Calculated properties

We ran r²SCAN+rVV10 on C₂₄H₃₀B₂N₂O₂ [P1̄, #2] and found that its stiffness matrix element C11 is 18.0 GPa, its stiffness matrix element C12 is 7.7 GPa, its stiffness matrix element C13 is 10.3 GPa, its stiffness matrix element C22 is 20.8 GPa, its stiffness matrix element C23 is 9.0 GPa and its stiffness matrix element C33 is 19.7 GPa. We ran r²SCAN+rVV10 on Al2 As4 Ba2 La1 [C2/m, #12] and found that its stiffness matrix element C11 is 97.7 GPa, its stiffness matrix element C12 is 27.1 GPa, its stiffness matrix element C13 is 25.6 GPa, its stiffness matrix element C22 is 75.8 GPa, its stiffness matrix element C23 is 36.5 GPa and its stiffness matrix element C33 is 80.6 GPa. When Ni3 O8 Zn2 [C2/m, #12] is calculated with r²SCAN+U, the stiffness matrix element C44 is 100 GPa, the stiffness matrix element C55 is 58.1 GPa, the stiffness matrix element C66 is 20.2 GPa, the stiffness matrix element C15 is 15.4 GPa, the stiffness matrix element C25 is -14.4 GPa and the stiffness matrix element C35 is -48.5 GPa. We ran DFT (r2SCAN) on Ag2FeSn3Se8 [R-3m] and found that its stiffness matrix element C11 is 99.8 GPa, its stiffness matrix element C12 is 50.2 GPa, its stiffness matrix element C13 is 37.2 GPa, its stiffness matrix element C33 is 87.2 GPa, its stiffness matrix element C44 is 16.1 GPa and its stiffness matrix element C14 is 8.4 GPa.